Calculated properties

## CaInFeF6 [#156]
SevenNet-0 (machine-learned potential) results
volume per atom: 16 Å³/atom

## HfZrCSb [#186]
AM05 results
volume per atom: 17 Å³/atom

## K2In2Si3GeO12 [#1]
DFT (PBEsol) results
static dielectric constant: 8

## BaSnF6 [R-3m]
RPA@r2SCAN results
E_form: -3.3 eV per atom

## Al5N2P3 [#160]
r2SCAN meta-GGA results
E_form: -0.7 eV per atom

## CdGeBi2 [I-42d]
DFT-LDA results
density of states N(E) averaged over approximately EF ± 0.2 eV: 0.132 states/eV per atom

## PbSnSSe [#160], 1.5 GPa
r2SCANh results
computed direct gap Eg,dir: 0.317 eV

## HfTi2GaB [#123]
BEEF-vdW results
volume per atom: 16 Å³/atom